Task: estimate the r2SCAN result for triclinic Cs2SnTe3 [P-1, no. 2].
Answer: ρ 4.30 g/cm3, formation energy with respect to competing phases -8 meV/atom and E_coh per atom 2.79 eV atom⁻¹

Q: What does r2SCAN give for ThTiSi [I4/mmm]?
A: The ρ is 7.68 g/cm3, the formation energy with respect to competing phases is 39 meV/atom, the E_coh per atom is 5.71 eV atom⁻¹ and the DOS at EF is 0.73 per eV per atom.

Q: What does r2SCAN give for tetragonal Na2La2Mn2AlO10 [I4/mmm, no. 139]?
A: The ρ is 5.27 g/cm3, the formation energy with respect to competing phases is 125 meV/atom, the E_coh per atom is 5.44 eV atom⁻¹ and the DOS at EF is 0.40 per eV per atom.

Task: estimate the r2SCAN result for rhombohedral Mg2Ta3Mo2Si2N10 [R3m, no. 160].
Answer: ρ 8.24 g/cm3, formation energy with respect to competing phases 75 meV/atom, E_coh per atom 6.18 eV atom⁻¹ and DOS at EF 0.13 per eV per atom